Computed values

GaAlPN (P-4m2) by HSE06 (remark: doubtful: it includes the strain energy of another functional's geometry) → formation energy -0.55 eV/atom
NaScAg₂Cl₆ (R3) by LDA (remark: doubtful: it includes the strain energy of another functional's geometry) → formation energy -1.50 eV/atom